Computed values

| formula | space group | theory | result |
|---|---|---|---|
| Ca2Pt7Al12 | No. 174 | DFT-r2SCAN | ⟨q_Bader⟩(Ca) 1.43 e; ⟨q_Bader⟩(Pt) -3.63 e; ⟨q_Bader⟩(Al) 1.88 e |
| LiCaP3O9 | No. 2 | DFT-r2SCAN | E_form -2.6 eV atom⁻¹ |
| AgAlGeO4 | No. 82 | r2SCAN shifted to the HSE06 gap | n(E ⊥ c) at 589 nm 1.73; refractive index n in the crystallographic c direction at λ = 589 nm 1.72 |
| W2RhPt | No. 65 | DFT-r2SCAN | lightness (L*) 82; a* 1; b* 0.00; CIE 1976 a,b chroma 1 |